Calculated properties

| formula | system | theory | electron affinity χ [eV] |
|---|---|---|---|
| CdF2 | sheet, +2% biaxial strain in its plane | DFT-r2SCAN | 4.42 |
| AgPb4O4Cl | sheet | DFT-PBE | 2.77 |